SrPbGeO₄ (P2₁2₁2₁, no. 19); r2SCAN; second-order elastic constant C11: 115 GPa; second-order elastic constant C12: 28.9 GPa; second-order elastic constant C13: 49.7 GPa; second-order elastic constant C22: 106 GPa; second-order elastic constant C23: 37.0 GPa; second-order elastic constant C33: 136 GPa